Computed values

Compound & Symmetry & Case & Method & Remark & Result \\
\hline
low-density a-InGaZnO4 model with ρ = 5.53 g·cm⁻³ & - & O atom (neighbours Zn at 2.06 Å (which has 4 O), In at 2.09 Å (5 O), In at 2.12 Å (3 O), In at 2.17 Å (5 O); 2.53 Å from the defect) at an O vacancy holding one H (charge -1; as H on metal; the missing O was bonded to 1 In, 1 Ga and 1 Zn; nearest metals Ga at 1.8 Å, Zn at 1.9 Å, In at 2.6 Å, Ga at 2.8 Å and Ga at 3.4 Å) & r²SCAN ΔSCF & not checked against measurements; a learned potential made the glass; metals trap two of the electrons, and in HSE06 such forms are almost never as stable as charge +1; without the cell's charged background, about 0.2 eV higher per unit of positive charge & core-level O 1s binding-energy shift (relative to its element's mean in the defect-free film) 0.34 eV \\
alpha-quartz silicon dioxide & P3_221 & C–Ge defect pair (C_Si–Ge_Si), charge 0, atom: O with 1 C at 1.41 Å and 1 Ge at 1.77 Å, 1.4 Å from the defect & r²SCAN ΔSCF & such values missed their lab check & core-level O 1s binding-energy shift (relative to the perfect crystal) 0.23 eV; initial-state part of the O 1s shift (relative to the perfect crystal) 0.76 eV; final-state (screening) part of the O 1s shift (relative to the perfect crystal) -0.53 eV \\